(010)-oriented Ti₃CrN₄ surface (space group #12), film thickness 5.9 Å; SevenNet-0 (machine-learned potential); surface energy σ: 2.11 J m-2
(11-20)-oriented SrAl₂Si₂ surface (space group #164), film thickness 8.4 Å; MACE-MPA-0 (machine-learned potential); surface energy σ: 0.87 J m-2
(110)-oriented Si₂N₂O surface (space group #36), film thickness 9.4 Å; PBE (remark: doubtful: it includes the strain energy of another functional's geometry); surface energy σ: 1.81 J m-2
orthorhombic NiGe (space group Pnma), (010) surface, 6.9 Å film; PW91 (remark: doubtful: it includes the strain energy of another functional's geometry); surface energy σ: 1.40 J m-2
(100)-oriented FeCoB₂ surface (space group #119), film thickness 7.3 Å; r2SCAN (remark: doubtful: it includes the strain energy of another functional's geometry); surface energy σ: 3.31 J m-2
SnGeS2 (space group Cm), (010) surface, 5.9 Å film; SevenNet-l3i5 (machine-learned potential); surface energy σ: 0.27 J m-2
(11-20)-oriented ScAlO₃ surface (space group #161), film thickness 5.1 Å; PBEsol (remark: doubtful: it includes the strain energy of another functional's geometry); surface energy σ: 1.68 J m-2
(100)-oriented Cd₂SeS surface (space group #31), film thickness 4.3 Å; AM05; surface energy σ: 0.31 J m-2